Simulation summary

Formula; Symmetry; Case; Theory; Remark; Result
migration of zirconium in the plane of the coincidence interface between Cu(111) and the N-terminated (111) face of TiN; -; matched at 4:3 surface cells, rotated by 30°, TiN strained by -2.4% and -2.4%; r2SCAN; "this method missed its lab check; an idealized interface; may depend on the cell's width"; "diffusion barrier of the Zr interstitial or interstitialcy along [-101] 1.54 eV; diffusion barrier of the Zr interstitial or interstitialcy along [1-21] 1.54 eV"
N on O's site near the interface of amorphous Al2O3 on amorphous InGa3Zn2O8; -; 6.3 Å into the amorphous InGa3Zn2O8 from interface 1; r2SCAN; "one site in one model; one charge is only metastable; the glass itself may hold the carrier; includes a wider rearrangement of the stack; an unsure charge correction; the same calculation in HSE06 missed its lab check"; "(+4/+3) charge transition level above the VBM of amorphous InGa3Zn2O8 2.24 eV; (+4/-1) charge transition level above the VBM of amorphous InGa3Zn2O8 1.84 eV"
reaction IrCp(CO)2* → Ir(CO)2* + (Cp)* on Ir(111) precovered with 5.6 CO per nm²; -; 1.61 nm² cell; r2SCAN+rVV10//rev-vdW-DF2; "the same calculation in rev-vdW-DF2 missed its lab check on clean surfaces' barriers; an adsorbate's ring lies on the surface, and has nearly left its metal"; reaction barrier measured from the adsorbed reactant 0.51 eV
fluorinated m-HfO2(-111) with 18.3 F/nm²; -; "reaction Hf* + F* + H(Me2amd)(g) → Hf(Me2amd)* + HF(g) (Me2amd = N,N'-dimethylacetamidinate) at a top Hf atom (originally bonded to 6 F; already out on the surface, 6.3 Å from its lattice site), in a rebuilt form of the surface, 1.31 nm² cell"; HSE06-D3(BJ)//r2SCAN+rVV10; "not checked against measurements; the surface has many rebuilt forms, and lower ones may exist; the surface is metastable, as it has a lower form"; reaction energy of the ligand uptake step -0.14 eV
alpha-gallia; -; carbon atom occupying an oxygen lattice site; r2SCAN with HSE06 band edges; "an unsure finite-size correction; the host's gap may be too narrow"; "trap level E_t − E_v (4+/6+) 1.84 eV; trap depth E_c − E_t (4+/6+) 2.80 eV"
OH/H-terminated Si(100)-(2×1) (one of each per dimer, all OH on the same side of the dimer row); -; "band of the Si-O stretch of OH bonded to Si (mixed with the bend of OH bonded to Si; one mode per cell) at the reacting site after the step O-H* + HfCl4 → O-HfCl3* + HCl, 1.2 nm² cell"; rev-vdW-DF2; "not checked against measurements; the product may have lower forms"; surface-normal component of the infrared intensity per cell 30 km/mol
bond-breaking step H2O2* → OOH* + hydrogen adatom on rhodium (111) with a preadsorbed CO density of 9.9 nm⁻²; -; 1.01 nm² cell; harmonic transition-state theory on RPBE//rev-vdW-DF2; an adsorbed state may be short-lived; log10(k_rev/s⁻¹) at 300 °C, per site at unit coverages 6.9
wurtzite GaN; P63mc; Fe on Ga's site next to interstitial H, net spin 5 μB at charge +1 and 4 μB at charge 0, in a metastable form at charge +1; HISS; such values missed their lab check; "relaxation energy in charge state +1, from the equilibrium geometry of charge state 0 0.72 eV; relaxation energy in charge state 0, from the equilibrium geometry of charge state +1 1.34 eV"
splitting of SiHCl3* into SiCl3* and H* on Si-terminated RhSi(011) in the MnP structure type, indexed with b < a < c, precovered by 12.6 Si per square nanometre; -; 1.58 nm² cell; RPBE//rev-vdW-DF2; "the search may have missed a lower arrangement of the layer; the reactant is unbound in this method, so this means little"; reaction barrier measured from the adsorbed reactant 0.50 eV
F diffusion away from the bulk at the Si-terminated ZrSi2(021) surface; -; axes c < a < b, the most weakly bound atom of an adsorbed layer of 9.8 F atoms/nm² (6 per cell), with the others left on the surface, from its most stable site up to 2.58 Å deep to that on the surface; BEEF-vdW on rescaled rev-vdW-DF2 geometries; "not checked against measurements; metastable, as a structure with a displaced host atom lies lower; a whole plane shifted sideways, so it may depend on the slab's size; a lower minimum on the inner side makes the barrier from there higher; the saddle leads to a state with another adatom moved"; zero-point-exclusive overall barrier height 1.21 eV
amorphous In-Ga-Zn oxide (In:Ga:Zn = 1:2:1); -; "O atom (bonded to 2 Ga and 2 Zn; 3.68 Å from the defect) at an O vacancy (charge 0; the missing O was bonded to 2 Ga and 2 Zn; nearest metals Ga at 1.3 Å, Zn at 1.8 Å, Zn at 2.0 Å, Ga at 2.4 Å and Ga at 3.2 Å)"; r2SCAN; "such values missed their lab check; a learned potential made the glass; includes a lasting rearrangement of the glass"; "C_Q(¹⁷O) 3.17 MHz; quadrupolar asymmetry parameter η_Q 0.49"
gas-phase silylation Ti(N(CH3)2)2Cl2 + Si2H6 → Ti(N(CH3)2)2(SiH3)Cl + SiH3Cl; -; -; transition-state theory with Eckart tunneling on PW6B95-D3(BJ)//ωB97X-D3(BJ); not checked against measurements; "log10 k_HPL at 100 °C (k in cm³/molecule/s) -37.2; log10 k_HPL at 200 °C (k in cm³/molecule/s) -32.8; log10 k_HPL at 300 °C (k in cm³/molecule/s) -29.8; log10 k_HPL at 400 °C (k in cm³/molecule/s) -27.7"